- Co, (0001) film, about 14 Å thick, with Rh for the outermost Co: DFT-PBE net spin moment 1.36 Bohr magnetons per atom
- nickel bromide [#166], two-dimensional crystal, 3-layer slab: DFT (LDA) net spin moment 0.67 Bohr magnetons per atom
- Fe4Co [I4/mmm], (001) surface, 21.4 Å film: r2SCAN+rVV10 net spin moment 2.56 Bohr magnetons per atom
- H4MnO2Br2 [#12]: DFT-r2SCAN (remark: not the ground state) net spin moment 0.56 Bohr magnetons per atom
- CoFe, (110) film, about 8 Å thick, with Ga for the outermost Fe: DFT-PBE net spin moment 1.28 Bohr magnetons per atom
- vanadium monoselenide [#194], (11-20) surface, film thickness 3.6 Å: DFT-PBEsol (remark: not the ground state) net spin moment 1.10 Bohr magnetons per atom
- CrGaS2Br2 [#25], two-dimensional crystal, 2-layer slab: DFT-PBEsol net spin moment 0.50 Bohr magnetons per atom
- BiSbScFeO6 [#146]: SCAN net spin moment 0.50 Bohr magnetons per atom